crystal & system & method & length of the newly formed Zn-Cl bond in the product [Å] \\
\hline
sphalerite-type ZnS(110), clean surface & etch step *Zn + *SH + HCl(g) → *Zn-Cl + H2S(g) (HCl turning SH into H2S; once the site has reacted with 1 HCl), cell area 1.22 nm² & r2SCAN+rVV10 & 2.19 \\